Calculated properties

At the r2SCAN+rVV10 level, a 2-atom Sb cluster on bare ZrN(100) (unreacted with the surface) (remark: this method missed its lab check; the program warned about an electronic state) shows an E_upright/heaped − E_flat of 1.52 eV. At the r2SCAN level, Ag at the coincidence-site interface formed by Mo(110) and 3C-SiC(111) with Si termination (interfacial solute density of one atom per 0.84 nm², 6:5 surface cells in coincidence at 19.5°, SiC side strained by 2.3% and 0.2%) (remark: this method missed its lab check; an idealized interface, with no sites tried inside the SiC) shows a change in ideal work of separation per segregant atom, Rice-Wang thermodynamic model, segregant on the Mo fracture surface (negative if embrittling) of -1.09 eV and a ΔW_sep (solute on the Mo fracture surface) of -0.21 J/m². According to HSE06, O interstitial near the amorphous HfO2/amorphous InGa3Zn2O8 interface (2.5 Å into amorphous HfO2 from interface 1, bonded to 2 Hf + 1 O at charge +2 and to 3 Hf + 1 Zn at charge -2) (remark: one site in one model; the defect moves or rebonds away from this site; this method missed its lab check) has an effective U for charge state 0 of 1.73 eV. According to harmonic transition-state theory on RPBE//rev-vdW-DF2, the reaction Si3H8* + Br* → SiH3SiH2SiH2* + HBr* on Mo/Si-terminated tetragonal MoSi2(110) (remark: an adsorbate has partly split) has a log10 of the forward reaction rate per site in s⁻¹ at unit coverages and 200 °C of 0.8, a log10 of the forward reaction rate per site in s⁻¹ at unit coverages and 300 °C of 2.9 and a log10 of the forward reaction rate per site in s⁻¹ at unit coverages and 400 °C of 4.5. At the HSE06 level, substitutional platinum on the aluminum site in corundum (alumina) (spin magnetic moments of 1 and 0 μB in charge states -2 and -3, respectively) (remark: one charge is never the lowest (negative U)) shows an ε(2-/3-) − Ev of 6.08 eV and an Ec − ε(2-/3-) of 2.03 eV. At the DD-r2SCAN level, substitutional zinc on the gallium site in β-gallium oxide (C2/m) (Ga sublattice position coordinated by 4 O atoms, mean separation 1.84 Å, total spin magnetization 1 μB (charge state 0), 0 μB (charge state -1), metastable state of the -1 defect) shows an ε(0/-) − Ev of 1.81 eV and an Ec − ε(0/-) of 3.73 eV. Measurements on Ga2O3 (β, C2/m) find a defect level above the valence band of 0.79 eV (film, for Zn, deep acceptor, Zn on Ga site, Mg-Zn co-doped, optical absorption). According to r2SCAN, a Zn atom (bonded to 4 O; 3.94 Å from the defect) at interstitial H (charge -1; as H on metal; nearest metals Zn at 1.6 Å, Zn at 1.7 Å, In at 3.0 Å, Zn at 3.0 Å and In at 3.1 Å) in non-crystalline In-Zn oxide of metal composition In:Zn = 1:3 (remark: such values missed their lab check; a learned potential made the glass; the structure isn't a minimum in HSE06; usually not the lowest form at this charge) has a nuclear quadrupole coupling constant C_Q of ⁶⁷Zn of 17.4 MHz and an EFG asymmetry parameter η of 0.63. At the r2SCAN level, an interstitial H2 molecule in amorphous In-Ga-Zn oxide (In:Ga:Zn = 4:2:3) (mean over sites beside voids) (remark: a learned potential made the glass; not checked against measurements) shows a minimum Ea for one intersite jump of H2 (q = 0) of 1.33 eV. At the ωB97M-V/C-PCM//B3LYP-D4 level, aqueous hydrolysis of the Si–O bond in the Al silicate model cluster SiF3-OAl(OH)2(H2O) with the assistance of H3PO4 (microsolvated by 3 extra waters, 1 mol/L etchant, associative route) (remark: this method missed its lab check; in ωB97M-V/SMD it lies below a neighboring minimum, so is no barrier from that side; includes the metal's uptake of water; the metal may hold too few waters; forms with a further bridge, which can be much lower, were left out) shows a G_rel of the 3rd TS (H transfer, T = 25 °C, zero at separated reactants) of -19.4 kJ mol⁻¹. At the r2SCAN level, the beryllium-tellurium pair (Be(Ga)–Te(As)) in zinc-blende gallium arsenide (charge 0, C3v symmetry, atom: the defect's Be, with 3 As and 1 Te as neighbours) shows an on-site IFC along the stiffest principal axis (rest of the lattice fixed) of 7.73 eV/Å², a middle eigenvalue of the on-site force-constant matrix with all other atoms held fixed of 7.72 eV/Å² and a smallest eigenvalue of the on-site force-constant matrix with all other atoms held fixed of 5.21 eV/Å². According to PBEsol, the band of the symmetric Ru-C stretch of CH bonded to two C and Ru (one mode per cell) at the reacting site before the step O-Ru(C5H5)* + H2O → O-Ru(OH)* + CpH (earlier: RuCp2 binds at O-H and loses Cp as CpH) on α-cristobalite SiO2(101) slab bearing 4.9 single silanols (≡Si-OH) per square nanometer of surface (A_cell = 1.6 nm²) (remark: not checked against measurements; less sure, as it couples to atoms that were held) has an absolute IR intensity A per cell (E-field perpendicular to the surface) of 8.7 km/mol. At the PBEsol on r2SCAN geometries level, Nb on W's site in amorphous W39Si23N38 (mean over sites) (remark: not checked against measurements; a learned potential made the glass; sites were chosen for an easy hop of the host's atom) shows a binding energy to a neighboring W vacancy (positive = attractive) of -0.17 eV, an Em into a neighbouring V_W of 1.35 eV and an activation energy offset from tungsten self-diffusion by vacancy hopping (migration energy difference minus vacancy binding energy) of 0.04 eV. According to r2SCAN+rVV10, a supported Pt_6 cluster on θ-TaN(0001) terminated by a complete NH layer at the next N positions (lowest total energy among the structures sampled, no cluster-surface reaction) (remark: this method missed its lab check; a larger cell may hold a lower, longer shape; rests on an intact structure that is metastable against reacting with the surface; the program warned about an electronic state; the slab's magnetism may be an artefact; an idealized termination) has an energy gain per atom on clustering of isolated adatoms (positive if clustering is favorable) of 1.89 eV, an energy cost of splitting off one atom as an isolated adatom of 2.33 eV, an E_f/atom, referenced to the bulk metal of 2.23 eV, a cluster binding energy per atom with respect to atoms in vacuum (> 0 if bound) of 3.88 eV, a ΔE of fission into supported clusters of size 4 and 2 of 3.23 eV and a ΔE of fission into supported clusters of size 3 and 3 of 2.92 eV. At the HSE06 level, diffusion of scandium-site germanium via scandium vacancies in cubic scandium oxide (Ia-3) (path: the lowest for long-range travel, charge -2) (remark: a rival form or path lies close; not checked against measurements) shows a migration volume (positive if pressure raises the barrier) of -2.6 Å^3, a dE_m/dε for in-plane biaxial strain, (001) plane (ε > 0 in tension, min. over orientations) of -114 meV/%, a dE_m/dε for in-plane biaxial strain, (001) plane (ε > 0 in tension, max. over orientations) of 154 meV/%, a smallest signed change in migration barrier per unit tensile strain over all orientations, uniaxial stress along [110] of -103 meV/% and an upper limit over orientations of the slope of hopping barrier versus tensile strain, uniaxial loading along [110] of 103 meV/%. According to r2SCAN, GaSb (gallium antimonide) (F-43m) (biaxial tension, εxx = εyy, σzz = 0, z ⊥ (100)) has a minimum acoustic tensor eigenvalue ρv² under 14% biaxial strain of 4.8 GPa. At the ωB97M-V//ωB97X-D3(BJ) level, the addition reaction MoO2(acac)2 + NH3 → Mo(NH2O)(acac)2(OH) in the gas phase (acac: acetylacetonate) shows an Eckart tunneling correction factor at 100 °C for the highest transition state on the triplet path of 2.7, an Eckart tunneling correction factor at 200 °C for the highest transition state on the triplet path of 1.8, an Eckart tunneling correction factor at 300 °C for the highest transition state on the triplet path of 1.5 and an Eckart tunneling correction factor at 400 °C for the highest transition state on the triplet path of 1.3. At the harmonic transition-state theory on RPBE//rev-vdW-DF2 level, SiH3CH3* → CH3* + SiH3* on Si-terminated Mo3Si(110) with 3.7 PF3 nm⁻² preadsorbed (lateral cell area: 1.35 nm²) (remark: the layer rearranges into a higher form than its reference, and a lower one may exist) shows a log10 of the backward rate constant in site⁻¹ s⁻¹ at 300 °C and unit coverages of 4.4 and a common logarithm of the reaction probability per surface collision from the gas phase at 300 °C, layer blocking not included of -17.9. According to rev-vdW-DF2//r2SCAN+rVV10, the reaction Ba* + 2 F* + 2 Ga(NMe2)3(g) → Ba vacancy + Ba(NMe2)2(g) + 2 GaF(NMe2)2(g) at a top Ba atom (originally bonded to 7 F) on BaF2 (111) surface (A = 1.48 nm² per surface cell) (remark: r2SCAN+rVV10 missed its lab check on which materials etch) has an energy of the overall reaction per atom removed of 7.42 eV. At the ωB97M-V/SMD//B3LYP-D4 level, Si–Ge bond oxidation in SiH(GeH3)2-GeH3 (SiGe model cluster) by aqueous ClO⁻ (1 M etchant, +3 explicit H2O, multi-step oxidation) (remark: this method missed its lab check; only the oxidant's O transfer was searched, and its Cl transfer may be much faster; ωB97M-V's barriers for Ge and SiGe are far above those from measured etch rates) shows a gas-phase electronic energy component of the Gibbs free energy of activation at 25 °C of -69.5 kJ mol⁻¹, a continuum solvation term of the activation Gibbs energy ΔG‡ at 25 °C of 69.6 kJ mol⁻¹, a zero-point component ΔE_ZPE of the Gibbs activation energy at 25 °C of 6.5 kJ mol⁻¹, a ΔH‡_thermal (25 °C, excl. ZPE) of -0.5 kJ mol⁻¹ and a -TΔS term in the Gibbs free energy barrier at 25 °C of 59.4 kJ mol⁻¹. According to r2SCAN+rVV10, wurtzite AlN with Mg on 8.33% of the cation sites and Si on 8.33% of the cation sites ((0001) film at -1% biaxial strain, one quasi-random Al40Mg4Si4N48 cell, uniform polarization reversal through the layered hexagonal structure) has a volume per cation at the transition state of 18.36 Å^3, a (c/a)_TS of 1.454 and a calculated energy gap (at the transition state) of 3.92 eV. According to r2SCAN+rVV10, a shorted capacitor of polar (Pca21) Hf0.5Zr0.5O2 (001) between Ti-ended TiN(111) electrodes (8 cation planes thick, ordered alloy, rock-salt TiN strained to fit the film, abrupt single-domain model, polarization counted from cubic fluorite, with 1/2 O added and 1/2 H added for each outermost cation at its top interface, polarized away from the top interface, at the interface that the polarization points toward) (remark: not checked against measurements; the film became distorted at an interface; the film reconstructed here) has an interlayer spacing between the last cation layer of the film and the first electrode layer of 2.63 Å, a buckling of the first electrode layer of 0.17 Å, an electrode Bader charge (half nearest the interface) of 5.89 e/nm², an average net Bader charge of the outermost O in the film of -1.41 e and a greatest out-of-plane protrusion of the film's O atoms past its interfacial cation layer of 1.54 Å. According to HSE06, the germanium-magnesium pair (Ge(C)–Mg(C)) in diamond (carbon) (most stable configuration of each charge state) has a lowest principal value of the elastic dipole tensor for q = -1, EF = E_VBM (positive = expansive) of 38.9 eV, an intermediate principal value of the force dipole tensor (elastic dipole, positive for dilation of the crystal) in the -1 charge state, EF at the valence band top of 63.2 eV and a largest principal value of the elastic dipole tensor in charge state -1 with the Fermi level at the VBM (positive for lattice expansion) of 64.8 eV. At the DD-PBE0 on HSE06 geometries level, the platinum-sulfur pair (Pt(Si)–S(Si)) in diamond cubic silicon (charge 0, spin 1, about C3v symmetry, nucleus: Si with 4 Si at 2.36 Å, 5.94 Å from the atom with the most spin, mean of 6 alike) (remark: the ground state is unsure; sensitive to the k-mesh; rough, as it's sensitive to the k-mesh; the isotropic part lacks core polarization) shows a Fermi-contact hyperfine coupling a for silicon-29 of -19.3 MHz and a b(²⁹Si) (A∥ = a + 2b) of -2.16 MHz. At the HSE06 level, the boron-silicon pair (B(Al)–Si(Al)) in wurtzite aluminum nitride (P63mc) (charge 0, spin 1/2, about C1 symmetry, nucleus: Al with 4 N at 1.88 to 1.94 Å and 1 B at 2.46 Å, 2.46 Å from the atom with the most spin) (remark: the isotropic part lacks core polarization) shows a ²⁷Al principal hyperfine constant Aii (smallest in magnitude) of 1.94 MHz, an aluminum-27 A-tensor principal value ranked second by magnitude of -16.9 MHz and a largest-magnitude principal value of the ²⁷Al hyperfine tensor of -17.3 MHz. According to r2SCAN, PtAl2 (platinum dialuminide) (Fm-3m) (CaF2 prototype, tensile axis ∥ [100], constant hydrostatic P = 4 GPa, other σij relaxed, σ = ε = 0 under pressure alone) (remark: past the first instability in r2SCAN) has a d(Al–Al) (most elongated Al–Al bond, tensile strain ε = 55%) of 4.532 Å, a d(Al–Al) (most elongated Al–Al bond, tensile strain ε = 57.5%) of 4.605 Å, a d(Al–Al) (most elongated Al–Al bond, tensile strain ε = 60%) of 4.678 Å and a d(Al–Al) (most elongated Al–Al bond, tensile strain ε = 62.5%) of 4.751 Å. At the r2SCAN+rVV10 level, a surface Ir atom (bonded to 9 Ir, and to C of the adsorbate; 1.1 Å below the adsorbate-free surface's top heavy atom) beside reacted Co(CO)3(NO) (split into C2CoNO3 (on Ir) and CO (on Ir and O)) on Ir(111) with a quarter monolayer of O adsorbed at fcc hollows in a (2×2) pattern (adsorption density 0.98 nm⁻²) (remark: other products may be lower) shows a d_min(Ir–Ir) of 2.67 Å, a d_max(Ir–Ir) of 2.83 Å and a length of the Ir-C bond to the adsorbed species of 1.96 Å. At the optB86b-vdW on r2SCAN geometries level, Ti migration by the vacancy mechanism in RuSi (Pm-3m) (on Ru's site, paired with a vacancy of Ru) (remark: the same calculation in r2SCAN missed its lab check; an upper bound; sensitive to the numerical settings) shows a diffusion activation energy at constant vacancy concentration of 3.31 eV. According to G0W0@ωB97X-D3(BJ)//ωB97X-D3(BJ), gaseous LiCp (name: (cyclopentadienyl)lithium) (remark: not checked against measurements) has a binding energy of the occupied level numbered 8 from the HOMO, degenerate sets counted once of 26.1 eV. According to LC-ωPBE-D3(BJ)/SMD//B3LYP-D4, the reaction Ge(OH)2F-GeH3 + HF2⁻ (Ge-Ge cleavage, aqueous, Ge cluster model) (microsolvated by 3 extra waters, 1 mol/L etchant, associative route) (remark: this method missed its lab check) has a product-complex free energy at 25 °C, referenced to the free reactants of 1.6 kJ mol⁻¹. At the rev-vdW-DF2 level, an ordered monolayer of the carboxylic acid C7H6O2 (R-COOH → RCOO* + H*, R = phenyl, H* on a surface anion) on unpassivated (110) face of rutile-structured SnO2 (grafting density 4.66 molecules/nm², 2 per simulation cell) (remark: this kind of calculation missed its lab check; sensitive to the slab's thickness) shows a height of the monolayer's topmost atom above that of the uncoated surface, excluding hydrogen atoms of 5.4 Å. At the PBE0-D3(BJ) on r2SCAN+rVV10 geometries level, the reaction Si-O + HCl → Si-Cl + H-O of one molecule with one Si-O bond in amorphous phase of Al2SiO5 (attack on Si with 4 O ligands, at one bond of length 1.57 Å selected for a low TS, leaving O attached to 1 Si and 1 Al at 134° relative to the bond) (remark: not checked against measurements; a learned potential made the glass; other bonds change too; the search is unsure in glasses with a metal; includes a lasting rearrangement of the glass) shows an insertion energy of the intact molecule from the gas phase to a site beside the bond in the empty glass of 0.29 eV. At the PBE0-D3(BJ)/SMD//B3LYP-D4 level, OH⁻ attack on an AlCl2(H2O)-NHAl(OH)2(H2O) cluster representing AlN with Al–N bond rupture in aqueous medium (microsolvated by 3 additional H2O, c(etchant) = 1 mol/L, bond hydrolysis) (remark: this method missed its lab check; the metal has fewer neighbors than in many solids, so may react far more easily than its film; the metal may hold too few waters; ωB97M-V's barriers on metals are below measured ones; forms with a further bridge, which can be much lower, were left out) shows a ΔG‡ at 25 °C (maximum rise in G from the reactants or any prior minimum) of 37.7 kJ mol⁻¹ and a base-10 logarithm of the per-bond Eyring rate in s⁻¹ at 25 °C and an etchant concentration of 1 mol L⁻¹ of 6.2.